Simulation summary

the gas-phase reaction Co(SiCl3)(CO)4 → Co(CO)4 + SiCl3 was studied in a collision-limit estimate on ωB97M-V//PBE0-D3(BJ) (remark: not checked against measurements), where its log10 of an upper bound on the high-pressure rate constant in s⁻¹ at 200 °C equals -6.7, its log10 of an upper bound on the high-pressure rate constant in s⁻¹ at 300 °C equals -1.9 and its log10 of an upper bound on the high-pressure rate constant in s⁻¹ at 400 °C equals 1.5.
the gas-phase reaction PMe2(OEt) → PMe2 + OEt was studied in a collision-limit estimate on r2SCAN-D4//PBE0-D3(BJ) (remark: not checked against measurements), where its log10 of an upper bound on the high-pressure rate constant in s⁻¹ at 200 °C equals -15.6, its log10 of an upper bound on the high-pressure rate constant in s⁻¹ at 300 °C equals -9.4 and its log10 of an upper bound on the high-pressure rate constant in s⁻¹ at 400 °C equals -5.0.
the gas-phase reaction SnMe → Sn + Me was studied in a collision-limit estimate on r2SCAN-D4//PBE0-D3(BJ) (remark: not checked against measurements; spin-orbit coupling is treated only roughly), where its log10 of an upper bound on the high-pressure rate constant in s⁻¹ at 200 °C equals -6.3, its log10 of an upper bound on the high-pressure rate constant in s⁻¹ at 300 °C equals -2.6 and its log10 of an upper bound on the high-pressure rate constant in s⁻¹ at 400 °C equals 0.1.
Within a collision-limit estimate on ωB97M-V//PBE0-D3(BJ), the gas-phase reaction Hf(NMe2)(OMe)3 → Hf(NMe2)(OMe)2 + OMe (remark: not checked against measurements) is found to have a log10 of an upper bound on the high-pressure rate constant in s⁻¹ at 200 °C of -34.8, a log10 of an upper bound on the high-pressure rate constant in s⁻¹ at 300 °C of -25.4 and a log10 of an upper bound on the high-pressure rate constant in s⁻¹ at 400 °C of -18.8.
the gas-phase reaction AuCl(N2) → AuCl + N2 was studied in a collision-limit estimate on ωB97M(2)//PBE0-D3(BJ) (remark: not checked against measurements), where its log10 of an upper bound on the high-pressure rate constant in s⁻¹ at 200 °C equals 5.2, its log10 of an upper bound on the high-pressure rate constant in s⁻¹ at 300 °C equals 7.3 and its log10 of an upper bound on the high-pressure rate constant in s⁻¹ at 400 °C equals 8.8.
Within a collision-limit estimate on ωB97M(2)//PBE0-D3(BJ), the gas-phase reaction Cu(allyl)2 → Cu(allyl) + allyl (remark: not checked against measurements) is found to have a log10 of an upper bound on the high-pressure rate constant in s⁻¹ at 200 °C of -0.1, a log10 of an upper bound on the high-pressure rate constant in s⁻¹ at 300 °C of 3.2 and a log10 of an upper bound on the high-pressure rate constant in s⁻¹ at 400 °C of 5.5.
the gas-phase reaction AlHBr2 → AlBr2 + H was studied in a collision-limit estimate on CCSD(T)//PBE0-D3(BJ) (remark: not checked against measurements), where its log10 of an upper bound on the high-pressure rate constant in s⁻¹ at 200 °C equals -21.7, its log10 of an upper bound on the high-pressure rate constant in s⁻¹ at 300 °C equals -15.0 and its log10 of an upper bound on the high-pressure rate constant in s⁻¹ at 400 °C equals -10.3.
the gas-phase reaction [Mg(OEt)2]2 → 2 Mg(OEt)2 was studied in a collision-limit estimate on ωB97M(2)//PBE0-D3(BJ) (remark: not checked against measurements), where its log10 of an upper bound on the high-pressure rate constant in s⁻¹ at 200 °C equals -11.6, its log10 of an upper bound on the high-pressure rate constant in s⁻¹ at 300 °C equals -6.1 and its log10 of an upper bound on the high-pressure rate constant in s⁻¹ at 400 °C equals -2.2.